Simulation summary

* Ga2SiTe (space group P3m1, no. 156), +2% equibiaxial strain in (0001), other strain components zero: PBE+D3(BJ) ΔE vs. the undeformed cell 8.566 meV per atom, mean in-plane stress σ∥ (positive = tensile) 2.594 GPa
* Ge2PbSn3 (space group Imm2, no. 44): PBE+SOC (remark: doubtful: it includes the strain energy of another functional's geometry) formation energy from the elements 0.1 eV atom⁻¹